DFT results

At the r²SCAN level, PdMg$_3$Ca in No. 65 shows a K$_0$ of 44 GPa.